formula	case	method	remark	transition level above valence band of bixbyite In2O3 (0/-1) [eV]
interstitial H near the interface of amorphous Al2O3 on bixbyite In2O3(001)	4.9 Å into the amorphous Al2O3 from interface 2, bonded to 1 O at charge +1, bonded to 2 Al at charge -1	DFT-r2SCAN	one site in one model; a metastable level in HSE06; its depth differs with its charge; the same calculation in HSE06 missed its lab check	1.66